Computed values

BaKSb in No. 216, (110) face, 8.6 Å thick layer | PET-MAD-S 1.6 (machine-learned potential) | surface energy: 0.41 J/m²
NSc2 in No. 141, (001) face, 11.8 Å thick layer | SCAN+rVV10 (remark: doubtful: it includes the strain energy of another functional's geometry) | surface energy: 1.46 J/m²
Ta2WCu in P4/mmm, (110) surface, 6.9 Å film | PET-OMat-S (machine-learned potential) | surface energy: 2.49 J/m²
MgCoAs in Pnma, (010) surface, 7.9 Å film | PET-OMat-S (machine-learned potential) | surface energy: 1.02 J/m²
F6HgLiRb in No. 149, (11-20) face, 5.4 Å thick layer | DFT-PBEsol (remark: doubtful: the reference from which the result counts may be unsound) | surface energy: 0.16 J/m²
Y3Sb2Se in P-3m1, (11-20) surface, 8.5 Å film | DFT-r2SCAN | surface energy: 1.04 J/m²
IrLaO4 in No. 14, (001) face, 3.7 Å thick layer | r²SCAN+rVV10 | surface energy: 1.10 J/m²
Ir4Ru in No. 87, (110) face, 8.5 Å thick layer | DFT-HSE06 (remark: doubtful: it includes the strain energy of another functional's geometry) | surface energy: 3.66 J/m²
Zr2Sn in I4/mcm, (101) surface, 8.7 Å film | HISS (remark: doubtful: it includes the strain energy of another functional's geometry) | surface energy: 1.70 J/m²
Li2O in Pnma, (001) surface, 14.6 Å film | rev-vdW-DF2 (remark: doubtful: it includes the strain energy of another functional's geometry) | surface energy: 0.79 J/m²
Ga2In2La3 in No. 12, (010) face, 8.3 Å thick layer | PET-OMat-S (machine-learned potential) | surface energy: 0.80 J/m²
AgMo3 in No. 65, (010) face, 6.5 Å thick layer | DFT-HSE06 (remark: doubtful: it includes the strain energy of another functional's geometry) | surface energy: 2.32 J/m²
rock-salt silver(I) chloride in No. 225, (001) face, 10.9 Å thick layer | TPSS (remark: doubtful: it includes the strain energy of another functional's geometry) | surface energy: 0.10 J/m²
Co3Ni in No. 194, (10-10) face, 8.5 Å thick layer | MEAM (force field) | surface energy: 1.85 J/m²
CuGaSn in R-3m, (11-20) surface, 10.7 Å film | PET-OMAD-S (machine-learned potential) | surface energy: 0.69 J/m²
GeNb in No. 198, (001) face, 10.2 Å thick layer | DFT (LDA) (remark: doubtful: it includes the strain energy of another functional's geometry) | surface energy: 1.97 J/m²
Co5MoTi6 in No. 65, (010) face, 12.5 Å thick layer | MACE-MPA-0 (machine-learned potential) | surface energy: 2.07 J/m²
Ba2CdZnO2S2 in P3m1, (11-20) surface, 8.2 Å film | DFT-PBEsol | surface energy: 0.50 J/m²
AgGa2Sc2 in No. 12, (010) face, 6.3 Å thick layer | r²SCAN+SOC (remark: doubtful: it includes the strain energy of another functional's geometry) | surface energy: 1.53 J/m²
AsSe3Tl in No. 4, (100) face, 14.3 Å thick layer | BEEF-vdW (remark: doubtful: it includes the strain energy of another functional's geometry) | surface energy: 0.27 J/m²
AuCu2NiSn2 in C2/m, (100) surface, 13.0 Å film | vdW-DF2 (remark: doubtful: it includes the strain energy of another functional's geometry) | surface energy: 0.32 J/m²
lithium iodide in No. 225, (110) face, 6.3 Å thick layer | PET-MAD-S 1.6 (machine-learned potential) | surface energy: 0.26 J/m²
WPt3 in Pmmn, (100) surface, 9.1 Å film | EAM (force field) | surface energy: 1.99 J/m²
CoIn2 in No. 70, (100) face, 3.9 Å thick layer | MACE-MPA-0 (machine-learned potential) | surface energy: 0.88 J/m²